First-principles data

PBEsol run on Lu₂SSe₂ [Immm, #71], under uniaxial strain of -1% in the [001] direction finished: reciprocal of the direction-averaged inverse hole effective mass = 0.327 m_0, strain energy E_s = 0.524 meV atom⁻¹, uniaxial stress (+ tensile, − compressive) = -0.586 GPa
PBEsol run on Sr₃NiN₂O [P4/mmm, #123], biaxially strained by +0.75% in the (001) plane (remark: doubtful: the gap is so narrow that the bands may be inverted) finished: reciprocal of the direction-averaged inverse hole effective mass = 0.826 m_0
r2SCAN+D3(BJ) run on C₉H₁₀As₂ [P2₁, #4] (remark: doubtful) finished: reciprocal of the direction-averaged inverse hole effective mass = 3.797 m_0
PBEsol run on K2HgSe2 [C2/m] finished: reciprocal of the direction-averaged inverse hole effective mass = 0.987 m_0, G_VRH = 3.92 GPa, VRH Young's modulus = 10.48 GPa, isotropic Poisson ratio (VRH) = 0.337, aggregate compressional wave velocity V_P = 2.012 km s⁻¹
BEEF-vdW run on AgAlSnTe₄ [I4̄, #82] finished: reciprocal of the direction-averaged inverse hole effective mass = 0.230 m_0
mBEEF run on Be₄ZnTe₅ [I4̄m2, #119] finished: reciprocal of the direction-averaged inverse hole effective mass = 0.325 m_0
r2SCAN run on Mg2RuH6 [Fm-3m], +2% uniaxial strain along [111], other dimensions held (remark: doubtful: two programs disagree under PBEsol) finished: reciprocal of the direction-averaged inverse hole effective mass = 7.253 m_0
rev-vdW-DF2 run on gold trichloride [P2₁/c, #14], at a pressure of 8 GPa finished: reciprocal of the direction-averaged inverse hole effective mass = 0.991 m_0